Q: What does r²SCAN+U give for MnMgP4O12 [C2/c]?
A: The elastic constant (C11) is 87.0 GPa, the elastic constant (C12) is 34.5 GPa, the elastic constant (C13) is 39.0 GPa, the elastic constant (C22) is 134 GPa, the elastic constant (C23) is 61.9 GPa and the elastic constant (C33) is 111 GPa.

Q: What does r²SCAN+U give for olivine lithium manganese(II) phosphate?
A: The quadrupole coupling size (Mn) is 29.2 MHz, the highest NQR line (Mn) is 8.58 MHz, the field gradient Vzz (P) is -1.65 ×10²¹ V/m² and the field gradient's asymmetry (P) is 0.43.